Calculated properties

4H-SiC, carbon–magnesium defect pair (CSi–MgSi), 4H polytype, charge -1, spin 1/2, on the quasi-cubic site of Si and the quasi-cubic site of Si, about C1 symmetry, nucleus: Si with 4 C at 1.87 to 1.92 Å, 4.29 Å from the atom with the most spin by r²SCAN on HSE06 geometries (remark: the isotropic part lacks core polarization) -> isotropic part of the ²⁹Si hyperfine tensor -6.41 MHz, anisotropic part b of the silicon-29 hyperfine interaction (where A∥ = a + 2b) -3.37 MHz